Calculated properties

According to r2SCAN, InAlB2N4 [Pmm2] has a softest optical mode frequency at q = 0 (negative if unstable) of 158.6 cm-1.

According to LDA, Rb2ZnSnTe4 [I-42m] has a softest optical mode frequency at q = 0 (negative if unstable) of 43.78 cm-1.

According to PBEsol, Li2CrOCl5 [Cm] has a softest optical mode frequency at q = 0 (negative if unstable) of 30.90 cm-1.

At the PBEsol level, LuIn3GaN5 [R3m] shows a softest optical mode frequency at q = 0 (negative if unstable) of 44.78 cm-1.

According to PBEsol, LaYGa2In2 [P-3m1] has a softest optical mode frequency at q = 0 (negative if unstable) of 48.97 cm-1.

At the r2SCAN level, Cs2PtF4Cl2 [I4/mmm] (-1% uniaxial strain along [001]) shows a softest optical mode frequency at q = 0 (negative if unstable) of 36.55 cm-1, a relative permittivity εr (electronic contribution, averaged over directions) of 2.720, a static refractive index n(0) averaged over directions of 1.649 and a double refraction (ne − no) of 0.170.

According to PBEsol, Pt2Au3 [R-3m] (-1% biaxial strain in the (0001) plane) has a softest optical mode frequency at q = 0 (negative if unstable) of 29.94 cm-1.

According to PBEsol, InGa2AlO6 [R-3] (at 5 GPa) has a softest optical mode frequency at q = 0 (negative if unstable) of 115.4 cm-1, an average lattice thermal conductivity at 300 K of 8.358 W/m·K, a phonon thermal conductivity κph in the plane normal to c at 300 K of 8.849 W/m·K and a direction-averaged lattice contribution to the thermal conductivity at 300 K with every element isotopically pure of 8.376 W/m·K.

At the rev-vdW-DF2 level, cubic perovskite KTO (+3.6% shear strain between [001] and [110]) shows a softest optical mode frequency at q = 0 (negative if unstable) of 63.87 cm-1.

According to PBEsol, Sc2AlN3 [I4/mmm] (at 3 GPa) has a softest optical mode frequency at q = 0 (negative if unstable) of 162.0 cm-1.

According to LDA, PdZn2 [Fm-3m] (on the lattice of PdAl2) has a softest optical mode frequency at q = 0 (negative if unstable) of 150.6 cm-1.

At the PET-MAD-S 1.6 (machine-learned potential) level, Al3As2Sb [P3m1] shows a softest optical mode frequency at q = 0 (negative if unstable) of 56.12 cm-1, an average lattice thermal conductivity at 300 K of 37.44 W/m·K, a phonon thermal conductivity κph in the plane normal to c at 300 K of 42.89 W/m·K, a phonon thermal conductivity along the c-axis at 300 K of 26.54 W/m·K and a direction-averaged lattice contribution to the thermal conductivity at 300 K with every element isotopically pure of 37.92 W/m·K.

At the PET-OMat-S (machine-learned potential) level, Rb2TeBr4I2 [I4/m] shows a softest optical mode frequency at q = 0 (negative if unstable) of 18.86 cm-1.

At the PBEsol level, CaCo2SiSb [I4mm] (+1.2% biaxial strain in the (001) plane) shows a softest optical mode frequency at q = 0 (negative if unstable) of 141.6 cm-1.

According to r2SCAN, Ca3BSbO3 [P6_3/mmc] (remark: doubtful: two programs disagree under PBEsol) has a softest optical mode frequency at q = 0 (negative if unstable) of 74.78 cm-1.

At the PET-OMat-S (machine-learned potential) level, Zr2MoAu [Fm-3m] (+1% biaxial strain in the (001) plane) shows a softest optical mode frequency at q = 0 (negative if unstable) of 120.5 cm-1.

According to PET-MAD-S 1.6 (machine-learned potential), SnGeSi4 [P3m1] (-0.8% uniaxial strain along [0001]) has a softest optical mode frequency at q = 0 (negative if unstable) of 38.30 cm-1.

According to LDA, Sr2Zn2Al [Immm] has a softest optical mode frequency at q = 0 (negative if unstable) of 96.06 cm-1.

At the HSEsol level, RhPt2Zn [Cmmm] (-4.5% biaxial strain in the (001) plane) shows a softest optical mode frequency at q = 0 (negative if unstable) of 83.44 cm-1.

At the PBEsol level, ScHfN [P3m1] shows a softest optical mode frequency at q = 0 (negative if unstable) of 175.2 cm-1.

According to r2SCAN, Mg2SeTe [R3m] (-2.4% biaxial strain in the (0001) plane) has a softest optical mode frequency at q = 0 (negative if unstable) of 46.67 cm-1.

At the r2SCAN level, Ba2CoSn [R3m] shows a softest optical mode frequency at q = 0 (negative if unstable) of 56.46 cm-1.

According to PBEsol, Sc2GaN3 [I4/mmm] (at 9 GPa) has a softest optical mode frequency at q = 0 (negative if unstable) of 110.5 cm-1, an average lattice thermal conductivity at 300 K of 8.368 W/m·K, a phonon thermal conductivity κph in the plane normal to c at 300 K of 10.61 W/m·K, a phonon thermal conductivity along the c-axis at 300 K of 3.875 W/m·K and a direction-averaged lattice contribution to the thermal conductivity at 300 K with every element isotopically pure of 8.378 W/m·K.

At the HSE06+D3 level, β-GaS [P63/mmc] (+3.6% shear strain between [1-100] and [0001]) shows a softest optical mode frequency at q = 0 (negative if unstable) of 14.70 cm-1.

At the PBEsol level, strontium hexafluorotitanate (SrTiF6) [R-3m] (-2.25% biaxial strain in the (0001) plane, other dimensions held) shows a softest optical mode frequency at q = 0 (negative if unstable) of -63.57 cm-1, a relative permittivity εr (electronic contribution, averaged over directions) of 2.741, a static refractive index n(0) averaged over directions of 1.656 and a double refraction (ne − no) of 0.042.

According to r2SCAN, Ca2HfZrSbP3 [Pm] has a softest optical mode frequency at q = 0 (negative if unstable) of 80.62 cm-1.

At the HISS+SOC level, L12 TaRh3 (+1.2% uniaxial strain along [001]) shows a softest optical mode frequency at q = 0 (negative if unstable) of 125.3 cm-1.

According to LDA, CsZnSb [F-43m] has a softest optical mode frequency at q = 0 (negative if unstable) of 90.48 cm-1.

According to rVV10, NbSnS2Se2 [P-6m2] (at 2 GPa) has a softest optical mode frequency at q = 0 (negative if unstable) of 34.06 cm-1.

According to rVV10, Ga4Te3Se [Pm] (+3% shear strain between [100] and [010]) has a softest optical mode frequency at q = 0 (negative if unstable) of 44.94 cm-1.

According to PBEsol, BaIrBr6 [R-3m] has a softest optical mode frequency at q = 0 (negative if unstable) of -32.96 cm-1.

At the r2SCAN level, SrNi2Si2 [I4/mmm] (-2.4% biaxial strain in the (001) plane) shows a softest optical mode frequency at q = 0 (negative if unstable) of 139.8 cm-1.